DFT results

Q: What does r2SCAN + SOC give for p-type transport in trigonal Ba2SrO3 (barium strontium oxide) (No. 164)?
A: The peak τ-scaled power factor σS²/τ at 300 K is 26 ×10¹⁰ W/(m K² s), the peak τ-scaled power factor σS²/τ at 600 K is 46 ×10¹⁰ W/(m K² s) and the peak τ-scaled power factor σS²/τ at 900 K is 54 ×10¹⁰ W/(m K² s).

Q: What does HSE06 + SOC give for p-type transport in tetragonal CdMgSi2P4 (No. 82)?
A: The peak τ-scaled power factor σS²/τ at 300 K is 39 ×10¹⁰ W/(m K² s), the peak τ-scaled power factor σS²/τ at 600 K is 65 ×10¹⁰ W/(m K² s) and the peak τ-scaled power factor σS²/τ at 900 K is 73 ×10¹⁰ W/(m K² s).

Task: estimate the HSE06 + SOC result for conduction-band electrons in rhombohedral Y3In3ZrSe8 (yttrium indium zirconium selenide) (No. 166).
Answer: peak τ-scaled power factor σS²/τ at 300 K 6.6 ×10¹⁰ W/(m K² s), peak τ-scaled power factor σS²/τ at 600 K 13 ×10¹⁰ W/(m K² s) and peak τ-scaled power factor σS²/τ at 900 K 25 ×10¹⁰ W/(m K² s)

Task: estimate the r2SCAN + SOC result for conduction-band electrons in rhombohedral SrIn2P2 (strontium indium phosphide) (No. 166) (remark: The undoped crystal's own electrons and holes change the coefficient by 10 μV/K or more up to 10¹⁸ per cm³ at 900 K, and the second set's often at heavier doping and lower temperature too. Those values hang on the gap, and on giving electrons and holes the same relaxation time. r2SCAN usually makes a gap too narrow. HSE06 gives these bands a gap of 0.95 eV).
Answer: peak τ-scaled power factor σS²/τ at 300 K 30 ×10¹⁰ W/(m K² s), peak τ-scaled power factor σS²/τ at 600 K 75 ×10¹⁰ W/(m K² s) and peak τ-scaled power factor σS²/τ at 900 K 120 ×10¹⁰ W/(m K² s)

Q: What does r2SCAN + SOC give for conduction-band electrons in tetragonal Cd4TeSe2S (No. 121)?
A: The peak τ-scaled power factor σS²/τ at 300 K is 1.3 ×10¹⁰ W/(m K² s), the peak τ-scaled power factor σS²/τ at 600 K is 3.5 ×10¹⁰ W/(m K² s) and the peak τ-scaled power factor σS²/τ at 900 K is 6.3 ×10¹⁰ W/(m K² s).

Q: What does HSE06 + SOC give for p-type transport in trigonal BaAg2S2 (barium silver sulfide) (No. 164)?
A: The peak τ-scaled power factor σS²/τ at 300 K is 18 ×10¹⁰ W/(m K² s), the peak τ-scaled power factor σS²/τ at 600 K is 52 ×10¹⁰ W/(m K² s) and the peak τ-scaled power factor σS²/τ at 900 K is 83 ×10¹⁰ W/(m K² s).

Task: estimate the r2SCAN + SOC result for holes in BaY2F8 (C2/m) (remark: The holes are so heavy that they may hop rather than move in bands, which the calculation assumes).
Answer: peak τ-scaled power factor σS²/τ at 300 K 4.7 ×10¹⁰ W/(m K² s), peak τ-scaled power factor σS²/τ at 600 K 4.1 ×10¹⁰ W/(m K² s) and peak τ-scaled power factor σS²/τ at 900 K 4.6 ×10¹⁰ W/(m K² s)

Q: What does HSE06 + SOC give for p-type transport in tetragonal CuAuGa2S4 (copper gold gallium sulfide) (No. 82)?
A: The maximum PF/τ at 300 K with a Seebeck coefficient of at least 100 μV/K in magnitude is 13 ×10¹⁰ W/(m K² s).